AsPPuSn (space group P4/nmm) by PBE => largest atomic moment 4.69 μB, magnetisation 0.60 T, size of the spin polarisation at Fermi level 91 %, lead of parallel spins over the best other order 32 meV per magnetic atom
Sr2NiUO6 (space group P21/c) by r²SCAN+U => largest atomic moment 1.69 μB, magnetisation 0.00 T, lead of parallel spins over the best other order -1 meV per magnetic atom